scalar-relativistic Hartree-Fock run on an isolated pair of neutral He and Ag atoms, lowest electronic state found, relative to the separate atoms (remark: not checked against measurements) finished: interaction energy ΔE_int at 0.7 Å = 71.71 eV, interaction energy ΔE_int at 0.8 Å = 45.08 eV, interaction energy ΔE_int at 0.9 Å = 28.91 eV, interaction energy ΔE_int at 1 Å = 18.69 eV, interaction energy ΔE_int at 1.1 Å = 12.17 eV, interaction energy ΔE_int at 1.2 Å = 8.007 eV